Computed values

formula & symmetry & case & functional & result \\
\hline
Rb$_{2}$TiBr$_{4}$I$_{2}$ & #12 & (010) face, 11.2 Å thick film & AM05 & IP 5.71 eV \\
CaCuSb & #194 & neutral antimony-site vacancy ($\mathrm{V_{Sb}}$), periodic cell with 24 atoms & r2SCAN meta-GGA & average outward displacement of the defect's nearest neighbors -0.045 Å; maximum change in position of a host atom 0.055 Å \\